Simulation summary

formula; system; method; remark; result
self-supporting (011)-cut sheet of orthorhombic HfO₂ (polar space group Pmn2_1, No. 31) made up of 5 layers of cations; planes indexed using lattice constants 3.4, 5.1, 3.8 Å, surface oxygen replaced by NH, 2 on each face of the 43 Å² cell; one-shot HSE06 on r²SCAN+rVV10 orbitals and geometries; "not checked against measurements; it may have no barrier to the lower form; sensitive to the arrangement of H; only metastable; the k-mesh can miss a band edge"; "electron affinity (from the bulk band edge, polarization's positive face) 0.84 eV; electron affinity (from the bulk band edge, polarization's negative face) 3.01 eV"
low quartz (silica); Cuᵢ-Ge_Si, charge +1, atom: Cu with 2 O at 1.92 Å, part of the defect; DFT-r2SCAN; -; Bader charge of Cu (ground state) 0.72 e